Simulation summary

YCl, two-dimensional (2D) nanosheet by DFT-PBEsol -> work function 4.73 eV
NbMoO4, two-dimensional (2D) nanosheet, ε_biax = +3.6% in plane by DFT-PBEsol -> work function 7.25 eV
Ta3Se5S, two-dimensional (2D) nanosheet, lattice fixed to that of Mo3Se5S by DFT-PBE (remark: doubtful) -> work function 5.33 eV
VPt2S6, two-dimensional (2D) nanosheet by vdW-DF-cx -> work function 5.77 eV